First-principles data

At the SevenNet-0 (machine-learned potential) level, Pb5SiC2 (space group P3m1) (-0.75% biaxial strain in the (0001) plane) shows an energy relative to the unstrained cell of 0.775 meV/atom and a mean in-plane stress, positive in tension of -0.696 GPa.
At the rev-vdW-DF2 level, orthorhombic Cl$_{2}$Ni$_{2}$OS (space group Pmm2) shows a density of 3.901 g/cm³, a mean distance to the nearest neighbour of 2.143 Å, a lattice constant a of 3.177 Å, a lattice constant b of 4.345 Å, a lattice constant c of 7.287 Å and a mean distance from the Cl site to its 2 nearest neighbours of 2.247 Å.
According to MACE-MPA-0 (machine-learned potential), rhombohedral AsFe$_{2}$IZr$_{2}$ (space group R3m) has a lowest optical phonon at the zone centre (negative if imaginary) of 95.47 cm⁻¹.
At the LDA+U level, tetragonal ordered Mg$_{0.5}$Cd$_{0.5}$O (space group P4mm) (on the lattice of MgGeO2) shows a theoretical band gap of 0.00 eV.